First-principles data

bare Co(0001), surface Co atom (bonded to 9 Co, and to Cl of the adsorbate; 0.1 Å above the adsorbate-free surface's top heavy atom; one of 6 alike) beside reacted BCl3 (split into BCl (on Co) and 2 × Cl (on Co)), coverage 1.19 per nm² / r²SCAN ΔSCF on r²SCAN+rVV10 geometries (remark: its lab check passed, but had no case like this; its calibration, in a metal, may not carry over; other products may be lower; about the mean of a spin-split line) / Co 2p3/2 core-level binding energy relative to E_F (calibrated against one experimental peak): 778.30 eV
bare CoSi2(111), ending in a Si-Co-Si trilayer, surface Co atom (bonded to H and 7 Si; 0.6 Å below the adsorbate-free surface's top heavy atom) beside reacted B2H6 (split into B2H5 (on Co and Si) and H (on Co)), coverage 0.91 per nm² / PBEsol ΔSCF on r²SCAN+rVV10 geometries (remark: its lab check passed, but had no case like this; its calibration, in a metal, may not carry over; other products may be lower) / Co 2p3/2 core-level binding energy relative to E_F (calibrated against one experimental peak): 778.55 eV
gaseous dicarbonyl(cyclopentadienyl)cobalt (CoCp(CO)2), Co atom (bonded to 7 C), isolated molecule / r²SCAN ΔSCF on r²SCAN+rVV10 geometries (remark: its calibration, in a metal, may not carry over; less sure for a transition metal in a compound) / Co 2p3/2 binding energy (referenced to the vacuum level, calibrated to one measured line): 786.47 eV
clean Ru(0001), Co atom (in C6H5CoO; bonded to 6 C, and to 3 Ru of the surface) of reacted CoCp(CO)2 (split into C6H5CoO (on Ru) and CO (on Ru)), coverage 0.99 per nm² / r²SCAN ΔSCF on r²SCAN+rVV10 geometries (remark: its lab check passed, but had no case like this; its calibration, in a metal, may not carry over; other products may be lower; less sure for a transition metal in a compound) / Co 2p3/2 core-level binding energy relative to E_F (calibrated against one experimental peak): 778.75 eV
clean (100) surface of silicon with p(2×2) ordering of buckled dimers, Co atom (bonded to 3 C and N, and to Si of the surface) of intact adsorbed Co(CO)3(NO), coverage 0.85 per nm² / HSE06 ΔSCF on r²SCAN+rVV10 geometries (remark: its lab check passed, but had no case like this; its calibration, in a metal, may not carry over; less sure for a transition metal in a compound) / Co 2p3/2 core ionization energy (relative to the vacuum level of the surface with no adsorbate, calibrated using one experimental peak): 785.35 eV
clean Rh(111), Co atom (bonded to 7 C, and to Rh of the surface) of intact adsorbed CoCp(CO)2, coverage 1.01 per nm² / PBEsol ΔSCF on r²SCAN+rVV10 geometries (remark: its lab check passed, but had no case like this; its calibration, in a metal, may not carry over; at best metastable, as a reacted form is lower; less sure for a transition metal in a compound) / Co 2p3/2 core-level binding energy relative to E_F (calibrated against one experimental peak): 778.81 eV
clean NiSi(010) (Pnma setting, b the shortest axis), Co atom (bonded to 3 C and N, and to Si and Ni of the surface) of intact adsorbed Co(CO)3(NO), coverage 0.89 per nm² / RPBE ΔSCF on r²SCAN+rVV10 geometries (remark: its lab check passed, but had no case like this; the thin slab distorts; the surface is metastable, as it has a lower form; partly dissociated, with a bond stretched by over 18%; its calibration, in a metal, may not carry over; a bond of the surface opens; less sure for a transition metal in a compound) / Co 2p3/2 core-level binding energy relative to E_F (calibrated against one experimental peak): 779.72 eV
pristine RuAl (110) facet, Co atom (bonded to 7 C, and to 2 Al of the surface) of intact adsorbed CoCp(CO)2, coverage 1.00 per nm² / r²SCAN ΔSCF on r²SCAN+rVV10 geometries (remark: its lab check passed, but had no case like this; its calibration, in a metal, may not carry over; less sure for a transition metal in a compound) / Co 2p3/2 core-level binding energy relative to E_F (calibrated against one experimental peak): 779.02 eV